First-principles data

According to r²SCAN, a Zn atom (bonded to 4 O; 3.97 Å from the defect) at an O vacancy (charge 0; the missing O was bonded to 2 In and 1 Ga; nearest metals In at 1.7 Å, In at 1.8 Å, Ga at 2.2 Å, Ga at 2.9 Å and In at 3.4 Å) in low-density amorphous InGaZnO4 (5.24 g/cm³) (remark: such values missed their lab check; a learned potential made the glass) has a ⁶⁷Zn quadrupole coupling constant (C_Q) of 31.0 MHz and an electric field gradient asymmetry parameter of 0.56.